| Compound | Symmetry | System | Method | Remark | Result |
|---|---|---|---|---|---|
| Ga3 S1 Se1 Te1 | - | Al$_{Ga}$ (next to 1 Ga, 1 S and 2 Te) in a sheet, doped with 5.56% aluminum | HISS | doubtful: the k-mesh, or the interpolation on it, may be too coarse | ionization energy 6.0 eV |
| PdCl$_{2}$ (palladium chloride) | - | neutral Pd$_{Cl}$ in a sheet, Pd-rich limit, 36-atom supercell | DFT-PBEsol | - | defect formation energy 2.7 eV |
| Ti2Cr | I4/mmm | (101) surface, 5.8 Å film | TM | doubtful: it includes the strain energy of another functional's geometry | surface energy 2.8 J/m² |
| MgZnSe2 | Pmc21 | (010) surface, 7.1 Å film | DFT-PBEsol | - | ionization energy 6.1 eV |
| HfZrNb$_{2}$Si$_{2}$ (hafnium zirconium niobium silicide) | I4mm | (100) face, 7.6 Å thick | rev-vdW-DF2 | - | electron work function 4.2 eV |
| ordered Sc$_{0.5}$In$_{0.5}$N | R3m | S$_{N}$ (site 2 of 8), 1 in every 24 substituted | MACE-MPA-0 (machine-learned potential) | - | ΔE$_{sub}$ 0.5 eV |
| intermetallic Ta$_{2}$NbMo$_{5}$ | I4/mmm | (100) face, 4.5 Å thick | SevenNet-l3i5 (machine-learned potential) | - | surface energy 2.2 J/m² |
| BaMnNiP$_{2}$ (barium manganese nickel phosphide) | I$\bar{4}$m2 | - | MACE-MPA-0 (machine-learned potential) | - | G$_{VRH}$ 41.44 GPa; VRH Young's modulus 103.3 GPa; elastic stiffness constant C$_{11}$ 142.2 GPa; elastic stiffness constant C$_{12}$ 22.97 GPa; elastic stiffness constant C$_{13}$ 48.79 GPa; elastic stiffness constant C$_{33}$ 89.65 GPa |
| orthorhombic SrSnO$_{3}$ | Pnma | (001) face, 5.7 Å thick | HSE12s | doubtful: it includes the strain energy of another functional's geometry | surface energy 1.1 J/m² |
| intermetallic Au$_{2}$Cu$_{3}$In | P$\bar{6}$2m | (10$\bar{1}$0) face, 4.2 Å thick | DFT (r2SCAN) | - | surface energy 1.1 J/m² |
| HfZn3Al2Ga | C2/m | - | r2SCAN+SOC | - | N(E) within ~0.4 eV of E$_{F}$ 0.291 states/eV per atom; ΔE$_{mix}$ vs. R$\bar{3}$m HfZn$_{3}$Ga$_{3}$ and R$\bar{3}$m HfZn$_{3}$Al$_{3}$ -4.116 meV/atom |
| α-Pt$_{2}$Si | - | Ag$_{Si}$, 1 in every 8 substituted | hybrid DFT (HSE06) | doubtful: it includes the strain energy of another functional's geometry | ΔE$_{sub}$ 3.3 eV |
| intermetallic CrIr | P4/mmm | (110) face, 9.3 Å thick | DFT (r2SCAN) | doubtful: it includes the strain energy of another functional's geometry | surface energy 2.7 J/m² |
| WAs$_{2}$ (tungsten arsenide) | C2/m | Ru$_{W}$, 1 in every 12 substituted | r2SCAN+SOC | - | N(E) within ~0.4 eV of E$_{F}$ 0.362 states/eV per atom |
| Ni2GaGe2 | Pmmn | (100) surface, 8.0 Å film | SG4 | doubtful: it includes the strain energy of another functional's geometry | surface energy 1.1 J/m² |
| LiAgMoO4 | I-4 | (100) surface, 7.6 Å film | hybrid DFT (HSE06) | - | average nearest-neighbor distance 1.848 Å; slab thickness between the outermost nuclei 7.474 Å; minimum distance between any two atoms 1.735 Å |